DFT results

Task: estimate the GGA-PBEsol result for a neutral vacant As site (Va_As) (site 3 of 3) in gallium aluminum arsenide (Ga₆AlAs₇) (R3) (simulation box of 42 atoms) (remark: doubtful).
Answer: M_tot per cell 0.234 Bohr magnetons and largest single-site spin moment (m_max) 0.035 Bohr magnetons

Task: estimate the GGA-PBEsol result for a neutral vacant P site (Va_P) in AsBGaP (R3m) (-1.2% biaxial strain in the (0001) plane of the ordered structure, 28-atom supercell).
Answer: M_tot per cell 0.925 Bohr magnetons and largest single-site spin moment (m_max) 0.239 Bohr magnetons

Task: estimate the GGA-PBEsol result for a neutral Mg self-interstitial (Mgᵢ) in MgSc₂Se₄ spinel (simulation box of 28 atoms) (remark: doubtful: the moment doesn't fit the electron count, so bands are partly filled on this k-mesh).
Answer: M_tot per cell 0.528 Bohr magnetons and largest single-site spin moment (m_max) 0.070 Bohr magnetons

Task: estimate the HSE06 hybrid DFT result for Sb substituting for Te (site 4 of 4) in Cd3Zn5S4Te4 (P3m1) (1 in 12) (remark: doubtful).
Answer: M_tot per cell 0.001 Bohr magnetons and largest single-site spin moment (m_max) 0.000 Bohr magnetons

Task: estimate the optB86b-vdW+SOC result for a Li-for-Mo substitution (Li_Mo) in 2H-MoTe₂ (P6₃/mmc) (1/8 substitution) (remark: doubtful: the moment doesn't fit the electron count, so bands are partly filled on this k-mesh).
Answer: M_tot per cell 1.929 Bohr magnetons, largest single-site spin moment (m_max) 0.466 Bohr magnetons and maximum absolute local orbital moment 0.035 Bohr magnetons

Q: What does BEEF-vdW give for a Cd-for-Tl substitution (Cd_Tl) (8-fold site) in thallium cobalt chloride (Tl₃CoCl₅) (I4/mcm) (1/12 substitution)?
A: The M_tot per cell is 11 Bohr magnetons and the largest single-site spin moment (m_max) is 2.335 Bohr magnetons.

Task: estimate the r2SCAN meta-GGA result for a Cd-for-Cu substitution (Cd_Cu) in a sheet of CuC₄N₂H₄Cl₂ (1/4 substitution) (remark: doubtful: two programs disagree under PBEsol).
Answer: M_tot per cell 3 Bohr magnetons and largest single-site spin moment (m_max) 0.622 Bohr magnetons

Task: estimate the GGA-PBEsol result for Ga substituting for N in SiN2 (Pa-3) (1 in 32).
Answer: M_tot per cell 2 Bohr magnetons and largest single-site spin moment (m_max) 0.156 Bohr magnetons

Task: estimate the PBEsol+D3 result for a C-for-N substitution (C_N) (site 1 of 3) in gallium aluminum nitride (Ga₂AlN₃) (P4̄m2) (1/24 substitution) (remark: doubtful).
Answer: M_tot per cell 0.333 Bohr magnetons and largest single-site spin moment (m_max) 0.125 Bohr magnetons

Task: estimate the rVV10 result for V substituting for Nb (site 2 of 3) in Nb3WS8 (Cm) (1 in 9) (remark: doubtful).
Answer: M_tot per cell 4.537 Bohr magnetons

Task: estimate the r2SCAN+D3(BJ) result for a Cd-for-Ni substitution (Cd_Ni) in O1-NiO₂ (P3̄m1) (16.7% Cd doping).
Answer: M_tot per cell 2 Bohr magnetons and largest single-site spin moment (m_max) 0.280 Bohr magnetons

Q: What does r2SCAN+D3(BJ)-ATM give for a neutral H interstitial in V2O5 (Cc) (28-atom cell)?
A: The M_tot per cell is 0.998 Bohr magnetons and the largest single-site spin moment (m_max) is 0.379 Bohr magnetons.

Task: estimate the HSE06 hybrid DFT result for an I-for-Se substitution (I_Se) (site 3 of 3) in a sheet of PtSe₃TeV (16.7% I doping).
Answer: M_tot per cell 1.222 Bohr magnetons and largest single-site spin moment (m_max) 1.413 Bohr magnetons

Task: estimate the PBEsol+SOC result for a Na-for-Ga substitution (Na_Ga) in gallium nitride (GaN) (1/18 substitution).
Answer: M_tot per cell 1.999 Bohr magnetons, largest single-site spin moment (m_max) 0.259 Bohr magnetons and maximum absolute local orbital moment 0.000 Bohr magnetons

Task: estimate the AK13 result for a F-for-O substitution (F_O) (site 1 of 3) in IrO₈S₂ (C2/m) (1/24 substitution).
Answer: M_tot per cell 2 Bohr magnetons and largest single-site spin moment (m_max) 0.559 Bohr magnetons

Q: What does r2SCAN meta-GGA give for a neutral Sb-on-Al antisite defect (Sb_Al) (next to 4 Sb) in Al₄AsGa₂Sb₅ (C2) (simulation box of 36 atoms)?
A: The M_tot per cell is 0.000 Bohr magnetons and the largest single-site spin moment (m_max) is 0.000 Bohr magnetons.